| Formula | Case | Theory | Result |
|---|---|---|---|
| second transition state in the aqueous cleavage of the Ge-O bond of Ge(OH)3-OSiH3 (a cluster model of SiGe's oxide) by acetic acid | 3 further explicit waters, etchant at 1 mol/L, associative path; at this point: H transfer | B3LYP-D4/C-PCM | internuclear distance of the scissile Ge–O bond to the leaving group 1.978 angstrom; magnitude of the imaginary wavenumber 454 cm-1 |
| gaseous Zn(SH)2 | name: bis(sulfanyl)zinc | ωB97M-V//ωB97X-D3(BJ) | cation energy change on optimisation from the neutral molecule's geometry -0.18 eV |